Formula & Space group & Functional & Remark & Result \\
\hline
titanium vanadium oxide (TiVO4) & Pmc21, no. 26 & LDA & - & computed largest eigenvalue gap in the neighborhood of the Fermi level 1.890 eV; computed energy gap between occupied and unoccupied states 0.000 eV \\
magnesium rhodium aluminum silicide (Mg4Rh8Al3Si) & Pm-3m, no. 221 & r2SCAN & doubtful & DOS within ~0.4 eV of E_F 0.247 states/eV per atom; MgRh2Si–MgRh2Al mixing energy (Fm-3m endmembers as reference) -27.93 meV per atom \\